DFT results

Crystal & Space group & Case & Functional & Remark & p-projected spin magnetization within the atom's PAW sphere [electrons] \\
\hline
quartz (silica) & P3$_{2}$21, trigonal & Cr on the Si site, charge -1, spin 3/2, about C2 symmetry, nucleus: O with 1 Si at 1.57 Å and 1 Cr at 1.85 Å, 1.85 Å from the atom with the most spin, mean of 2 alike & HSE06 hybrid DFT & - & 0.021 \\
rutile GeO2 & P42/mnm & N on O's site, charge +2, spin 1/2, about C1 symmetry, nucleus: N with 1 O at 1.41 Å and 2 Ge at 1.86 to 2.04 Å, part of the defect and with the most spin & HSE06 hybrid DFT & this charge is never the stable one & 0.557 \\
monoclinic HfO2 & P21/c & La on Hf's site next to interstitial H, charge +1, spin 1/2, about C1 symmetry, nucleus: O with 2 Hf at 2.05 to 2.10 Å, 1 O at 2.09 Å and 1 La at 2.34 Å, with the most spin & HSE06 hybrid DFT & - & 0.422 \\
wurtzite aluminum nitride & - & O on the N site, charge 0, spin 1/2, about Cs symmetry, nucleus: O with 4 Al at 1.85 to 2.03 Å, part of the defect, 2.03 Å from the atom with the most spin & HSE06 hybrid DFT & this charge is never the stable one & 0.043 \\
sapphire (alumina) & - & interstitial C, charge +1, spin 1/2, about C1 symmetry, nucleus: O with 1 C at 1.37 Å and 3 Al at 1.85 to 2.02 Å, 1.37 Å from the atom with the most spin & HSE06 hybrid DFT & this charge is never the stable one & 0.042 \\
hexagonal gallium nitride & - & Mg on the Ga site, charge 0, spin 1/2, about C1 symmetry, nucleus: N with 3 Ga at 1.90 to 1.91 Å and 1 Mg at 2.05 Å, with the most spin, mean of 2 alike & HSE06 hybrid DFT & may not be the lowest state of this charge; the cell is far too small for this state & 0.036 \\
ordered Hf$_{0.5}$Zr$_{0.5}$O$_{2}$ & Pc, monoclinic & Mg on the Hf site, polar orthorhombic phase, Hf and Zr in alternate (001) planes, charge -1, spin 1/2, about C1 symmetry, nucleus: O with 2 Hf at 2.03 to 2.21 Å and 1 Zr at 2.17 Å, 2.6 Å from the atom with the most spin & HSE06 hybrid DFT & - & 0.062 \\
monoclinic gallium oxide & - & Mg on the Ga site complexed with interstitial H, charge +1, spin 1/2, on the Ga site with 6 O at a mean 2.00 Å, about C1 symmetry, nucleus: O with 3 Ga at 1.84 to 1.97 Å, 3.04 Å from the atom with the most spin & HSE06 hybrid DFT & - & 0.020 \\
wurtzite zinc oxide & P6$_{3}$mc, hexagonal & Se on the O site, charge +1, spin 1/2, about C1 symmetry, nucleus: O with 4 Zn at 1.93 to 2.02 Å, 3.21 Å from the atom with the most spin & HSE06 hybrid DFT & - & 0.076 \\
IGZO & P2/m, monoclinic & interstitial F, Ga and Zn ordered in rows, charge +2, spin 3/2, about Cs symmetry, nucleus: O with 2 Ga at 1.82 to 2.10 Å and 2 Zn at 2.14 to 2.17 Å, 2.32 Å from the atom with the most spin & HSE06 hybrid DFT & - & 0.285 \\
c-indium oxide & - & F on the O site complexed with N on the O site, charge +1, spin 1/2, about C1 symmetry, nucleus: O with 4 In at 2.17 to 2.22 Å, 2.91 Å from the atom with the most spin & HSE06 hybrid DFT & - & 0.035 \\
4H-silicon carbide & - & O on the C site complexed with O on the C site, 4H polytype, charge -1, spin 1/2, on the hexagonal site of C and the hexagonal site of C, about C1 symmetry, nucleus: O with 3 Si at 1.74 to 1.93 Å, part of the defect, 3.97 Å from the atom with the most spin & HSE06 hybrid DFT & - & 0.002 \\